Calculated properties

| crystal | symmetry | method | cell volume per atom [Å^3/atom] |
|---|---|---|---|
| Ni7SnO16 | P-3m1, No. 164 | r2SCAN+U+rVV10 | 10.1 |
| InGa7Sb8 | F-43m, No. 216 | HSE06+D3 | 28.3 |
| HfTi3C2 | P-3m1, No. 164 | r²SCAN | 14.1 |
| Hf5Ge3 | I4/mcm, No. 140 | r²SCAN | 18.9 |